Calculated properties

crystal  space group  observed  theory  ΔE_f [eV per atom]
SrMgIr2Ga2  P-3m1  -  DFT-r2SCAN  -0.58
Ru5Sc6Si  Cmmm, no. 65  -  DFT-r2SCAN  -0.63
mercuric sulfide (HgS)  Pmn2_1, no. 31  HgS (cinnabar, P3121): formation enthalpy = -13.9 kcal/mol, or -0.301 eV/atom (red form)  r2SCAN+rVV10  -0.16
calcium fluoroberyllate (CaBeF4)  I4_1/amd, no. 141  -  DFT-r2SCAN  -3.91
FeK4Se4  P4_2/nmc, no. 137  -  r2SCAN+rVV10  -1.06
Hg2SiSe4  I-4, no. 82  -  r2SCAN+rVV10  -0.37
Pu2PdKSe4  Cmcm, no. 63  -  r2SCAN+rVV10  -1.53
PtIr2Ni  Pmm2, no. 25  -  DFT-r2SCAN  0.01
CaZrFe4Si4  P4/mmm  -  DFT-r2SCAN  -0.44
RuMnHf2  P4/mmm, no. 123  -  DFT-r2SCAN  -0.42
FeHfSb  F-43m, no. 216  -  DFT-r2SCAN  -0.33
AlIr2Sr2  Immm, no. 71  -  DFT-r2SCAN  -0.52